Calculated properties

Crystal & Space group & Method & Remark & Highest zone-center phonon frequency [cm⁻¹] \\
\hline
cubic Nb1 Rh2 & Fd-3m & DFT (r2SCAN) & without LO-TO splitting & 345 \\
cubic Al1 Ir1 Os1 Ti1 & F-43m & PET-OMAD-S (machine-learned potential) & without LO-TO splitting & 325 \\
orthorhombic As3 Sc4 Se1 & Cmmm & DFT (PBEsol) & without LO-TO splitting & 272 \\
CuSc3N2S2 & P-4m2 & MACE-MPA-0 (machine-learned potential) & without LO-TO splitting & 504 \\